Simulation summary

Task: estimate the r2SCAN+rVV10 result for Na2GeSeCl2 (Pmn21).
Answer: smallest splitting between the lowest and next conduction bands near the conduction band minimum 0.23 eV, minimum splitting between the top two valence bands near the VBM 0.88 eV, energy separation between the CBM and the opposite-spin conduction band edge 0.00 eV, absolute VBM offset between spin channels 0.00 eV and larger of the average electron and hole effective masses 0.26 m_e